First-principles data

Q: What does PBEsol give for trigonal silver palladium gold germanide (AgPd2AuGe2) in P3m1?
A: The density of states within about 0.2 eV of the Fermi level is 0.438 states/eV per atom.

Task: estimate the r²SCAN result for hexagonal Hf-Ag-Sn compound HfAgSn in P-62m.
Answer: density of states within about 0.2 eV of the Fermi level 0.752 states/eV per atom

Task: estimate the r²SCAN result for rhombohedral Ni-Ru compound NiRu in R-3m (using the NiCu cell parameters).
Answer: density of states within about 0.2 eV of the Fermi level 0.996 states/eV per atom, mean Fermi velocity 4.616 10⁵ m/s and largest spin moment on one atom 0.000 μB

Q: What does r²SCAN give for orthorhombic Ti-Pt-Cu-Al compound TiPtCuAl3 in Amm2 (under 3 GPa pressure)?
A: The density of states within about 0.2 eV of the Fermi level is 0.419 states/eV per atom.

Q: What does r2SCAN+SOC give for tetragonal titanium iridium platinum boride (Ti2Ir3Pt3B2) in P4mm (under 12 GPa pressure)?
A: The density of states within about 0.2 eV of the Fermi level is 0.456 states/eV per atom.

Q: What does PBEsol give for Ti6GaSn in P-6m2 (remark: doubtful)?
A: The density of states within about 0.2 eV of the Fermi level is 0.786 states/eV per atom.

Q: What does r²SCAN give for Pd4GeSi3 in Pm?
A: The density of states within about 0.2 eV of the Fermi level is 0.278 states/eV per atom.

Task: estimate the PW91 result for CsCl-type RhY (under 8 GPa pressure) (remark: doubtful).
Answer: density of states within about 0.2 eV of the Fermi level 0.519 states/eV per atom and mean Fermi velocity 4.901 10⁵ m/s